{"formula": "Sc2Ge2Te5", "sg": "R3m", "case": "neutral Ge interstitial, 36-atom cell, from the pure elements", "xc": "r2SCAN+rVV10", "defect formation energy [eV]": 1.31}
{"formula": "Mg4La2NiAu", "sg": "Amm2", "case": "neutral Mg vacancy (next to 1 Au, 5 La, 4 Mg and 2 Ni), 32-atom cell, from the pure elements", "xc": "r2SCAN+SOC", "defect formation energy [eV]": 1.69}
{"formula": "CdCl6SbTl", "sg": "No. 149", "case": "neutral vacancy on the chlorine sublattice, 27-atom simulation cell, with respect to the elemental phases", "xc": "GGA-PBEsol", "defect formation energy [eV]": 2.67}
{"formula": "YZnZr2", "sg": "No. 99", "case": "neutral vacancy on the zirconium sublattice (next to 1 Y, 4 Zn and 8 Zr), 32-atom simulation cell, with respect to the elemental phases", "xc": "HSE", "remark": "doubtful: it includes the strain energy of another functional's geometry", "defect formation energy [eV]": 2.10}
{"formula": "PtPd8", "sg": "I4/mmm", "case": "neutral Pd vacancy (next to 10 Pd and 2 Pt), 27-atom cell, Pd-rich", "xc": "r²SCAN", "defect formation energy [eV]": 1.30}
{"formula": "In3AsSb2", "sg": "P1", "case": "neutral Sb-on-In antisite (next to 3 As, 2 In and 1 Sb), 36-atom cell, from the pure elements", "xc": "GGA-PBEsol", "defect formation energy [eV]": 0.25}
{"formula": "Au2BiCu2Sn3", "sg": "No. 156", "case": "neutral carbon at an interstitial site, 32-atom simulation cell, with respect to the elemental phases", "xc": "SOGGA", "remark": "doubtful: it includes the strain energy of another functional's geometry", "defect formation energy [eV]": 3.68}
{"formula": "InAl2Sb3", "sg": "Pm", "case": "neutral In vacancy (site 2 of 2), 24-atom cell, from the pure elements", "xc": "LDA", "remark": "doubtful: it includes the strain energy of another functional's geometry", "defect formation energy [eV]": 2.57}
{"formula": "Cd4Se4TeZn", "sg": "No. 8", "case": "neutral vacancy on the selenium sublattice (site 2 of 4), 30-atom simulation cell, with respect to the elemental phases", "xc": "WC", "remark": "doubtful: it includes the strain energy of another functional's geometry", "defect formation energy [eV]": 2.90}
{"formula": "CsCuSe4", "sg": "No. 19", "case": "neutral vacancy on the selenium sublattice (next to 1 Cu and 1 Se), 48-atom simulation cell, with respect to the elemental phases", "xc": "r²SCAN", "remark": "doubtful: it includes the strain energy of another functional's geometry", "defect formation energy [eV]": 0.89}
{"formula": "Cr4Mo", "sg": "No. 87", "case": "neutral vacancy on the molybdenum sublattice, Mo-rich environment, 25 atoms per supercell", "xc": "GGA-PBEsol", "defect formation energy [eV]": 2.98}
{"formula": "InMgRh2", "sg": "No. 123", "case": "neutral vacancy on the magnesium sublattice, 32-atom simulation cell, with respect to the elemental phases", "xc": "HSE", "remark": "doubtful: it includes the strain energy of another functional's geometry", "defect formation energy [eV]": 3.88}
{"formula": "SiC", "sg": "Amm2", "case": "neutral Si-on-C antisite (next to 2 C), 48-atom cell, C-rich", "xc": "AM05", "remark": "doubtful: it includes the strain energy of another functional's geometry", "defect formation energy [eV]": -0.64}
{"formula": "LaZrGe", "sg": "P4/nmm", "case": "neutral La interstitial, 24-atom cell, from the pure elements", "xc": "MACE-MPA-0 (machine-learned potential)", "defect formation energy [eV]": 2.10}
{"formula": "ordered Ge0.6Si0.4", "sg": "No. 141", "case": "neutral vacancy on the germanium sublattice (next to 2 Ge and 2 Si), Si-rich environment, 30 atoms per supercell", "xc": "PET-OMAD-S (machine-learned potential)", "remark": "doubtful: a label or description may not fit the structure that was computed", "defect formation energy [eV]": 2.50}
{"formula": "HfMo2", "sg": "Fd-3m", "case": "neutral H interstitial, 24-atom cell, Hf-rich", "xc": "r²SCAN", "defect formation energy [eV]": -0.24}
{"formula": "C2InSeZr4", "sg": "No. 187", "case": "neutral vacancy on the zirconium sublattice (site 1 of 2), 32-atom simulation cell, with respect to the elemental phases", "xc": "r2SCAN+SOC", "defect formation energy [eV]": 4.54}
{"formula": "Pt8Ag", "sg": "I4/mmm", "case": "neutral B interstitial, 27-atom cell, Pt-rich", "xc": "GGA-PBEsol", "defect formation energy [eV]": -0.37}
{"formula": "MoPt2", "sg": "No. 63", "case": "neutral oxygen at an interstitial site, Pt-rich environment, 36 atoms per supercell", "xc": "GGA-PBEsol", "defect formation energy [eV]": 1.48}
{"formula": "AgAu4Cu2Sn5", "sg": "No. 156", "case": "neutral vacancy on the copper sublattice (next to 3 Ag, 2 Au and 3 Sn), 36-atom simulation cell, with respect to the elemental phases", "xc": "MACE-MPA-0 (machine-learned potential)", "defect formation energy [eV]": 0.19}
{"formula": "CGe7Si8", "sg": "No. 8", "case": "neutral hydrogen at an interstitial site, 32-atom simulation cell, with respect to the elemental phases", "xc": "MACE-MPA-0 (machine-learned potential)", "defect formation energy [eV]": 0.80}
{"formula": "Nb2Ti3", "sg": "No. 139", "case": "neutral hydrogen at an interstitial site, Nb-rich environment, 25 atoms per supercell", "xc": "r2SCAN+SOC", "remark": "doubtful: it includes the strain energy of another functional's geometry", "defect formation energy [eV]": -0.62}
{"formula": "GaAl7P3As5", "sg": "Pm", "case": "neutral Al vacancy (site 7 of 7), 32-atom cell, from the pure elements", "xc": "LDA", "remark": "doubtful: it includes the strain energy of another functional's geometry", "defect formation energy [eV]": 4.36}
{"formula": "Ba3MgO", "sg": "Pm-3m", "case": "neutral Mg vacancy, 40-atom cell, from the pure elements", "xc": "BLYP", "remark": "doubtful: it includes the strain energy of another functional's geometry", "defect formation energy [eV]": 1.43}